DFT results

HfCl4 on the bare molybdenum (110) surface, adsorbed as the whole molecule, 0.89 per square nanometre | vdW-DF2 | minimum Hf-Mo distance between adsorbate Hf and surface Mo: 2.88 Å